{"formula": "tetragonal iron cobalt zinc silicide FeCoZnSi", "sg": "P4/mmm, tetragonal", "case": "1 + 1 superlattice", "xc": "PBEsol", "density of states within about 0.4 eV of the Fermi energy [states/eV per atom]": 0.977}
{"formula": "Mg5Y", "sg": "Cmmm", "xc": "PET-OMat-S (machine-learned potential)", "average volume per atom [Å^3/atom]": 24}
{"formula": "hexagonal molybdenum nitride MoN₂", "sg": "P6̄m2, hexagonal", "xc": "HSE06", "cell length a [Å]": 2.887, "unit-cell edge length c [Å]": 3.851, "density ρ [g/cm^3]": 7.406, "average nearest-neighbor distance [Å]": 1.616, "average distance d_avg from Mo to the 6 nearest atoms [Å]": 2.072}
{"formula": "tetragonal SrMgCoGa₂ intermetallic", "sg": "P4/mmm, tetragonal", "xc": "MACE-MPA-0 (machine-learned potential)", "shear modulus (VRH average) [GPa]": 32.64, "E_VRH [GPa]": 81.72, "C11 [GPa]": 159.4, "C12 [GPa]": 9.58, "C13 [GPa]": 8.73, "C33 [GPa]": 124.6}
{"formula": "NbMo2Al", "sg": "P4/mmm", "xc": "rev-vdW-DF2", "density of states within about 0.4 eV of the Fermi energy [states/eV per atom]": 0.945}
{"formula": "monoclinic Si₂Ge₂N₄SO", "sg": "Cm, monoclinic", "case": "1 + 1 superlattice", "xc": "evGW0@r²SCAN", "theoretical E_gap [eV]": 5.8}
{"formula": "CsHTe", "sg": "P21/m", "xc": "PBEsol", "ΔH_f [eV atom⁻¹]": -0.5}
{"formula": "Hf2CrZn", "sg": "P4/mmm", "xc": "TM", "theoretical E_gap [eV]": 0.0}
{"formula": "AlB2-type TiB₂", "xc": "PBEsol+DMFT", "maximum PM-phase persistent d-shell moment [μB]": 0.042, "largest instantaneous d-electron local moment [μB]": 1.550, "quasiparticle mass enhancement": 1.085}
{"formula": "Co2PtGa3", "sg": "P4/mmm", "xc": "r2SCAN", "average volume per atom [Å^3/atom]": 13}
{"formula": "orthorhombic zirconium titanium silicide ZrTiSi₄", "sg": "Amm2, orthorhombic", "case": "1 + 1 superlattice", "xc": "PET-OMat-S (machine-learned potential)", "average volume per atom [Å^3/atom]": 16}
{"formula": "orthorhombic TaNbPd₂ intermetallic", "sg": "Pccm, orthorhombic", "case": "2 + 2 superlattice", "xc": "HSE12+SOC", "theoretical E_gap [eV]": 0.0}
{"formula": "hexagonal Ba₄Pt₂AuZn intermetallic", "sg": "P6̄m2, hexagonal", "xc": "r2SCAN", "density of states within about 0.4 eV of the Fermi energy [states/eV per atom]": 0.711}
{"formula": "fluorite-type SrF₂", "xc": "AFQMC", "bulk modulus [GPa]": 72, "expt.": "bulk modulus 70.6 GPa (260 K, from single-crystal elastic constants)"}
{"formula": "orthorhombic RhPt₂AlGa intermetallic", "sg": "Cmmm, orthorhombic", "case": "1 + 1 superlattice", "xc": "r2SCAN", "ΔH_f [eV atom⁻¹]": -0.8}
{"formula": "orthorhombic MoCoRhAl₃ intermetallic", "sg": "Pmma, orthorhombic", "case": "2 + 2 superlattice", "xc": "r2SCAN", "ΔH_f [eV atom⁻¹]": -0.6}